At the r²SCAN+rVV10 level, a single Bi adatom on Cu(111) shows a minimum adatom–Cu distance in the ground-state adsorption geometry of 2.60 angstrom, an adatom z coordinate at its ground-state site, with the clean surface's topmost atom at z = 0 of 2.10 angstrom, a Bader charge q in the most favorable site of 0.14 e, an adatom local spin magnetic moment, magnitude, by Hirshfeld analysis at the energetically most favorable site of 0.00 μ_B and a hcp versus fcc hollow energy difference, hcp minus fcc of 0.023 eV.